Calculated properties

* cubic Ag(100)/rhombohedral Ba3Nb2O8(01-15) interface, lattice match 4: r2SCAN+rVV10 with HSE06 band edges (remark: this method failed a lab check: a barrier's change between two metals on one substrate) n-type barrier height 2.03 eV, p-type barrier height 4.16 eV
* Co(0001)/WO3(010) interface: r2SCAN+rVV10 with HSE06 band edges n-type barrier height -0.0131 eV